Simulation summary

crystal, space group, system, lab value, method, result
rock-salt ZnO, Fm-3m, "(001) surface, 8.7 Å film", "bulk ZnO (phase not stated): band gap 3.37 eV (direct, bulk, approximate)", HSE06@PBE, computed E_g 2.35 eV
NiCuAl, Imm2, -, -, PBE, frequency of the lowest Γ-point optical mode (negative values denote imaginary frequencies) 171.7 cm^-1